Task: estimate the r2SCAN+rVV10 with HSE06 band edges result for gallium phosphide (100) [F-43m] on top of rhodium(III) oxide (100) [Pbcn].
Answer: valence-band offset (GaP minus Rh2O3) 0.81 eV and conduction-band offset (GaP minus Rh2O3) 0.46 eV